Simulation summary

reaction Sc(Me-amd)* → Sc(CH3NC(CH3)NCH2)* + H* on Sc/Si-terminated ScSi(010) (axes c < a < b), Me-amd: N,N'-dimethylacetamidinate; harmonic transition-state theory on optB88-vdW//rev-vdW-DF2 (remark: the same calculation in rev-vdW-DF2 missed its lab check on barriers; the barrier may be too low, as DFT didn't follow the whole path); log10 of the backward rate constant in s⁻¹ (300 °C, per site at unit coverages) 4.6
amorphous In-Ga oxide (In:Ga = 1:2), O atom (bonded to 3 Ga; 3.87 Å from the defect) at interstitial H (charge -1; as H on metal; nearest metals Ga at 1.5 Å, Ga at 2.1 Å, In at 2.8 Å, Ga at 2.8 Å and In at 2.9 Å); LAK on r2SCAN geometries (remark: such values missed their lab check; a learned potential made the glass; usually not the lowest form at this charge); quadrupole coupling C_Q of ¹⁷O 5.33 MHz
free-standing (110)-cut membrane of rutile-structured TiO2 (P42/mnm) comprising 4 cationic layers, 2×1 cell, with 1 × (O replaced by 2 F) on each face per 38 Å² cell; LDA on r2SCAN+rVV10 geometries (remark: not checked against measurements; these methods wrongly put other TiO2 phases below rutile); energy relative to the bulk rutile (P42/mnm) phase and free HF and H2O at 0 K 30.8 meV per cation
substitutional La on the Hf site in the TaC(001)/m-HfO2(001)/TaC(001) metal–insulator–metal stack, 8.4 Å from the electrode's outer plane at interface 1, in the monoclinic HfO2, at a site bonded to 7 O, 7.5×10¹³ per cm²; DFT-HSE06 (remark: one site in one model; a hybrid's energy for a metal is a doubtful reference; not checked against measurements); formation energy at the electrode's Fermi level (against double hcp La and hcp Hf) 0.18 eV
reaction 21 CuAl2(s) + Cu(hfac)2(g) → 4/3 Al2O3(s) + 10/3 Al4C3(s) + 4 AlF3(s) + 22 CuAl(s) + H2(g), hfac: hexafluoroacetylacetonate; RPBE//rev-vdW-DF2 (remark: this method missed its lab check, putting depositions too far uphill); electronic reaction energy -42.80 eV; reaction free energy with each gas at 1 bar (200 °C) -40.77 eV; reaction free energy with each gas at 1 bar (300 °C) -40.23 eV; reaction free energy with each gas at 1 bar (400 °C) -39.68 eV
Lu-doped ZnO (P63mc, 2.78% of Zn sites substituted, 1.2×10²¹ cm⁻³), periodic array of neutral dopants, at the undoped r2SCAN lattice, no spin-orbit coupling; LAK on r2SCAN geometries (remark: not checked against measurements); band velocity relative to the undoped band's (corrected for the array's band folding, at the Fermi surface) 1; spectral weight kept by the unfolded band (at the Fermi surface) 99 %; share of the band on Lu (at the Fermi surface) 1.5 %; share of the band on the replaced atom before doping (at the Fermi surface) 1.2 %
interstitial Li in amorphous Zn2SiO4, charge +1, mean over cells; DFT-r2SCAN (remark: not checked against measurements; a learned potential made the glass; a lower path may be missing); barrier to migrate 10 Å from its lowest site 1.13 eV
cyclo[CH(CH2CH3)CH2CH2CH2CH2CH2] adsorbed on Ru(0001); optB88-vdW//rev-vdW-DF2 (remark: the same calculation in rev-vdW-DF2 missed its lab check on binding energies); harmonic free energy of adsorption at 10 Pa (200 °C) 0.15 eV; harmonic free energy of adsorption at 10 Pa (300 °C) 0.41 eV; harmonic free energy of adsorption at 10 Pa (400 °C) 0.67 eV